DFT results

Compound, Symmetry, System, Functional, m_e* [m₀], experimental value
silica (SiO2), #9, -, DFT (PBEsol), 0.56, "SiO2 (amorphous): electron mass = 0.5 m_e (film, tunnelling effective mass, thermally grown thin oxide, Fowler-Nordheim tunnelling)"
W2Mo2S7Se, -, "isolated sheet, +2% biaxial strain in its plane", DFT (PBE), 0.36, -